compound, space group, system, functional, remark, result
magnesium zinc nitride (Mg2ZnN2), "P63/mmc, no. 194", (10-10) face, DFT (r2SCAN), -, valence band maximum below the vacuum level 3.4 eV
CaTiPd2Bi2, I-42d, (100) surface, DFT (r2SCAN), -, surface energy per unit area 0.9 J/m2
TlSbP2S6, "P21, no. 4", -, DFT (r2SCAN), -, shear modulus 9 GPa; E-modulus 22 GPa
NiWSe2Cl2, "P3m1, no. 156", temperature: 300, r2SCAN+rVV10, without scattering by spins, "maximum over directions of the lattice thermal conductivity (LTC) at 300 K using r²SCAN with a dispersion correction 34.1 W m⁻¹ K⁻¹; isotopically pure average lattice thermal conductivity at 300 K (r2SCAN, BTE) 24.30 W m⁻¹ K⁻¹; lattice thermal conductivity along the a axis at 300 K from the Boltzmann transport equation with r2SCAN 34.11 W m⁻¹ K⁻¹; BTE-calculated b-direction phonon thermal conductivity κ_ph at 300 K in r2SCAN 34.11 W m⁻¹ K⁻¹; c-axis κ_lat at 300 K from first-principles Boltzmann transport (r²SCAN) 0.53 W m⁻¹ K⁻¹"
calcium platinum boride (Ca2Pt6B), "Fm-3m, no. 225", -, DFT (r2SCAN), -, mean atomic volume 16 Å3/atom
(10-1)-oriented TlBi3Te2I6 surface, "P-1, no. 2", -, r2SCAN+rVV10, -, surface energy per unit area 0.2 J/m2
SrTa2O6, C2/m, -, hybrid DFT (HSE06), without LO-TO splitting, maximum zone-center phonon frequency (no LO-TO splitting) 874 cm-1
BaSrF4, I41/amd, -, DFT (r2SCAN), -, mean atomic volume 18 Å3/atom
copper indium telluride (CuIn5Te8), "I-4m2, no. 119", "temperature: 600, bands: hse06, carriers: holes, doping: 19", "AMSET without the carriers' screening of phonons (r2SCAN's bands fitted to HSE06's, with spin-orbit coupling)", -, AMSET hole drift mobility at T = 600 K 21 cm²/(V s); AMSET-calculated p-type mobility at 600 K along the axis with the second-highest mobility 22 cm²/(V s); relative contribution of polar optical phonons to hole scattering in the pure crystal at 600 K 94 %; inverse hole lifetime due to polar phonons in the impurity-free crystal at 600 K 103.0 per ps; AMSET-calculated mobility at 600 K for a hole concentration of 10¹⁹ cm⁻³ 17 cm²/(V s); p-type conductivity at p = 10¹⁹ cm⁻³ and 600 K (AMSET) 28 S/cm
Sn2GeAs2, "R-3m, no. 166", -, DFT (r2SCAN), -, "spin polarization P of the electric current (P < 0 for minority spin) 0.00 %; ω_p,min over all directions 4.85 eV; ω_p (maximum over directions) 5.86 eV; electron mean free path–resistivity product λρ_0 18.7 10⁻¹⁶ Ω m²; ρλ figure of merit along the optimum axis 15.2 10⁻¹⁶ Ω m²; ρλ along the worst axis 21.1 10⁻¹⁶ Ω m²"
Nb6InAl intermetallic, "Pm-3, no. 200", -, DFT (r2SCAN), -, D_calc 8.04 g/cm^3; energy relative to the most stable decomposition products 36 meV/atom; cohesive energy E_c 5.71 eV atom⁻¹; electronic DOS g(E_F) 1.37 per eV per atom
scandium gallium oxide (Sc4Ga2O9), "Cmc21, no. 36", -, hybrid DFT (HSE06), -, mean atomic volume 11 Å3/atom